Formula; System; Theory; Remark; Free surface segregation energy E_seg (bulk W substitutional reference, most stable site on either fracture surface, exothermic negative) [eV]
P at the Σ7 (321)[-111] symmetric tilt grain boundary in bcc W; one solute atom per 0.94 nm²; r²SCAN; not checked against measurements; -4.01